| Compound | System | Functional | Remark | Result |
|---|---|---|---|---|
| NH2- and NH-terminated a-Si3N4 (rearranged structure) | one impact of a neutral 25 eV Ar atom, incident along the normal, on a line that passes 1.12 Å from N 4.2 Å below the top and 0.41 Å from Si 5.2 Å below the top, slab at 0 K, at the moment of the greatest force on the projectile | r2SCAN molecular dynamics | one trajectory, not a mean; a learned potential made the glass | force felt by the impacting particle 17.1 eV/Å; projectile–N nearest-neighbor distance 1.86 Å; projectile depth below the topmost host atom (negative if above) 3.20 Å |
| graphite(0001) | one impact of a neutral 42 eV Ar atom, incident along the normal, on a line that passes 0.08 Å from C at the top and 1.36 Å from C at the top, slab at 0 K, at the moment of the greatest force on the projectile | r2SCAN molecular dynamics | one trajectory, not a mean | force felt by the impacting particle 42.8 eV/Å; projectile–C nearest-neighbor distance 1.31 Å; projectile depth below the topmost host atom (negative if above) -0.98 Å; projectile kinetic energy 14.13 eV |
| bare p(2×2)-reconstructed Si0.5Ge0.5(100) surface with buckled dimers | one impact of a neutral 25 eV Ar atom, incident along the normal, aimed at a point 0.1 Å from the highest Si atom, on a line that passes 0.10 Å from Si 0.9 Å below the top and 1.97 Å from Ge 3.1 Å below the top, slab at 0 K, at the moment of the greatest force on the projectile | r2SCAN molecular dynamics | one trajectory, not a mean | force felt by the impacting particle 42.2 eV/Å; projectile–Si nearest-neighbor distance 1.51 Å; projectile depth below the topmost host atom (negative if above) -0.35 Å; projectile kinetic energy 6.28 eV |
| clean (-111) surface of monoclinic HfO2 | one impact of a neutral 5 eV O atom, incident along the normal, aimed at a point 0.1 Å from the highest Hf atom, on a line that passes 1.69 Å from O at the top and 0.10 Å from Hf 0.9 Å below the top, slab at 0 K, at the moment of the greatest force on the projectile | r2SCAN molecular dynamics | one trajectory, not a mean | force felt by the impacting particle 29.4 eV/Å; projectile–Hf nearest-neighbor distance 1.53 Å; projectile depth below the topmost host atom (negative if above) -0.62 Å |